formula & space group & system & theory & remark & ΔE$_{sub}$ [eV] \\
\hline
Sc$_{4}$Ga$_{3}$Ge & Pmm2 & Sn$_{Ga}$ (site 1 of 3), 1 out of 12 & DFT-PBEsol & - & -0.04 \\
ZrPtSi & P6$_{3}$mc & Fe$_{Pt}$, 1 out of 12 & PET-OMat-S (machine-learned potential) & - & 1.17 \\
Ti$_{3}$AlC & Pm$\bar{3}$m & Pb$_{Al}$, 1 out of 8 & MS-B86bl & doubtful: it includes the strain energy of another functional's geometry & 0.51 \\
2H-BaNiO3 & P63/mmc & Na substituting for Ba, 1 in 6 & DFT-r2SCAN & - & 5.32 \\
YAgIn5 & P4/mmm & Cd substituting for Ag, 1 in 4 & vdW-DF & doubtful: it includes the strain energy of another functional's geometry & 0.23 \\
In$_{2}$AlAs$_{3}$ & P6$_{3}$mc & Sn$_{In}$ (site 1 of 2), 1 out of 16 & DFT-r2SCAN & doubtful & 1.21 \\
Co$_{4}$Si$_{5}$ & P2$_{1}$/m & Fe$_{Co}$ (site 1 of 4), 1 out of 16 & DFT-r2SCAN & - & 0.84 \\
Cs$_{2}$Li$_{3}$GaO$_{4}$ & Ibam & Mn$_{Li}$ (site 2 of 2), 1 out of 12 & vdW-DF-cx & doubtful: it includes the strain energy of another functional's geometry & 3.81 \\
γ-TiAl & - & Pb$_{Al}$, 1 out of 16 & DFT-r2SCAN & - & 1.01 \\
W$_{2}$TiSiC$_{4}$ & P3m1 & N$_{C}$ (next to 4 W), 1 out of 16 & DFT-HSE06 & - & -1.03 \\
BaIr$_{2}$In$_{9}$ & P6/mmm & Zn$_{In}$ (10-fold site), 1 out of 18 & vdW-DF-cx & doubtful: it includes the strain energy of another functional's geometry & 0.21 \\
Tl$_{2}$CrFeF$_{6}$ & I4/mmm & Zn$_{Tl}$, 1 out of 6 & DFT-PBEsol & - & 1.56 \\